Computed values

Formula	Method	ΔE_r [eV]
departure of CO from F(H₃SiO)₂Si-OCF	MP2 (Psi4, basis: jun-cc-pV(Q+d)Z)	-2.563
the reaction of HF with H2Si in an H-capped Si3O3 ring	ωB97M-V (PySCF, basis: jun-cc-pV(Q+d)Z)	-0.581